4H-ZnS, B replacing Zn (site 2 of 2), site fraction 1/16 | r²SCAN+rVV10 (remark: doubtful: the moment doesn't fit the electron count, so bands are partly filled on this k-mesh) | total spin moment per cell: 0.667 μB | maximum local spin moment: 0.135 μB
CuAgCo2 (R3m), (11-20) face, 5.2 Å thin film | DFT (r2SCAN) | average nearest-neighbour interatomic distance: 2.418 Å | vertical distance between the film's topmost and bottommost nuclei: 4.425 Å | minimum atomic pair distance r_min: 2.292 Å
Sr2CaMgCu4P4 (C2/m) | DFT-LDA (remark: doubtful: it includes the strain energy of another functional's geometry) | ΔE_f: -0.76 eV/atom
Ti5Li4O12 (C2/c), Ga replacing Ti (site 1 of 3), site fraction 1/10 | DFT-LDA | total spin moment per cell: 1.001 μB | maximum local spin moment: 0.536 μB
V2Ni2O7 (C2/m) | hybrid DFT (HSE06) | calculated width of the largest electronic gap close to E_F: 3.232 eV | calculated ε(lowest unoccupied) − ε(highest occupied): 3.232 eV | maximum local spin moment: 1.757 μB
IrAsTe (Pca21), (010) face, 6.2 Å thin film | r²SCAN+D3(BJ) | surface energy: 1.12 J/m2
RhCo3Al4 (P4/mmm), Ru substituting for Rh, 1 in 4 | PBEsol+SOC | density of states N(E) averaged over approximately E_F ± 0.4 eV: 0.419 states/eV per atom
SnZnAg2S3Te (P1), I replacing Te, site fraction 1/5 | DFT (r2SCAN) | lattice parameter a: 5.696 Å | lattice parameter b: 5.690 Å | c lattice constant: 7.331 Å | average nearest-neighbor distance at the 4-coordinate dopant site: 2.978 Å | ΔV/V (per-atom volumes): 0.890 %
orthorhombic PtSi, Sn replacing Pt, site fraction 1/16 | r²SCAN+SOC | density of states N(E) averaged over approximately E_F ± 0.4 eV: 0.283 states/eV per atom
Pt3Cs2Te4 (Fmmm) | DFT (r2SCAN) | calculated smallest direct gap: 1.438 eV
Al5InPAs5 (P3m1), Cd replacing In, site fraction 1/4 | hybrid DFT (HSE06) (remark: doubtful) | total spin moment per cell: 0.000 μB | maximum local spin moment: 0.000 μB
Pd6BBi2 (Fm-3m), Sn substituting for Bi, 1 in 8 | optB88-vdW (remark: doubtful: it includes the strain energy of another functional's geometry) | energy of substitution: -0.76 eV
HfY2P3 (I4/mmm), neutral Hf on the Y site, periodic cell with 30 atoms | DFT (r2SCAN) | density of states N(E) averaged over approximately E_F ± 0.4 eV: 0.279 states/eV per atom
Ba2V3O9 (P21), Br substituting for V (site 2 of 3), 1 in 6 | DFT (r2SCAN) | total spin moment per cell: 2 μB | maximum local spin moment: 0.833 μB
RbInPo (Cmcm), (001) surface, 13.8 Å film | hybrid DFT (HSE06) | ionization potential (IP): 3.51 eV
Zn4WHf (F-43m), neutral vacant W site, 24-atom host supercell, chemical potentials taken from the elemental phases | DFT (r2SCAN) | ΔE_f: 1.22 eV
Al5P3Sb2 (Imm2), (100) surface, 8.1 Å film | DFT (r2SCAN) | surface energy: 0.77 J/m2
Al6Zn2Ag3 (R-3m), Sn replacing Zn, site fraction 1/8 | DFT (r2SCAN) (remark: doubtful) | energy of substitution: 0.82 eV
BaYIn2 (P4/mmm) | PET-OMat-S (machine-learned potential) | volume: 32.3 A^3/atom
AuAg3GeSb3 (P4/mmm) | DFT (PBEsol) | ΔE_f: 0.17 eV/atom
Zr12HfMg3 (P4/mmm), neutral Hf on the Mg site (site 2 of 2), 32-atom host supercell, chemical potentials taken from the elemental phases | hybrid DFT (HSE06) (remark: doubtful: it includes the strain energy of another functional's geometry) | ΔE_f: 0.20 eV
PdKCsH4 (I-4m2) | SCAN+rVV10 (remark: doubtful) | directionally averaged hole effective mass (harmonic mean): 7.385 m_0
Rb2AsOF5 (I4mm) | DFT (PBEsol) | ΔE_f: -2.39 eV/atom
InMo4GeC2 (P-6m2) | PET-OMat-S (machine-learned potential) | C44: 101.2 GPa | ν_H: 0.303 | longitudinal acoustic velocity (polycrystalline average): 5.697 km s⁻¹ | aggregate shear-wave velocity V_S: 3.031 km s⁻¹ | Debye temperature from elastic constants: 417.4 K
CuPt4 (I4/m), (110) face, 8.6 Å thin film | DFT (PBEsol) | density of states N(E) averaged over approximately E_F ± 0.2 eV: 1.465 states/eV per atom
NbTiC2 (P4/mmm), neutral B at an interstitial site, 32-atom host supercell, chemical potentials taken from the elemental phases | PET-MAD-S 1.6 (machine-learned potential) | ΔE_f: 2.00 eV
Zr3CoNi2Al3 (P-62m) | MS-B86bl | calculated VBM–CBM gap: 0.00 eV
SnSi2Ge3 (P63mc), neutral vacant Si site (site 2 of 2), 36-atom host supercell, chemical potentials taken from the elemental phases | DFT (PBEsol) | ΔE_f: 0.53 eV
La2SbTe3 (P4/nmm), (100) surface, 4.4 Å film | DFT (r2SCAN) | average nearest-neighbour interatomic distance: 3.109 Å | vertical distance between the film's topmost and bottommost nuclei: 3.802 Å | minimum atomic pair distance r_min: 2.922 Å
TiZrN (Pmmn), Hf replacing Zr, with 12.5% hafnium | PBEsol+DMFT | largest persistent d-electron local moment in the paramagnet: 0.065 μB | maximum short-time (τ = 0) d-shell moment: 1.465 μB
Pt2Nb (I4/mmm), (110) face, 4.8 Å thin film | hybrid DFT (HSE06) | calculated VBM–CBM gap: 0.00 eV
V3CaSb4 (Fmmm) | r²SCAN+SOC | density of states N(E) averaged over approximately E_F ± 0.4 eV: 0.752 states/eV per atom